monoclinic AlIn5 in C2/m, No. 12
functional: GGA-PBEsol
average distance from the Al site to its 12 nearest neighbors: 3.239 angstrom

monoclinic AgAl4 in C2/m, No. 12
functional: GGA-PBEsol
average distance from the Al site to its 12 nearest neighbors: 2.847 angstrom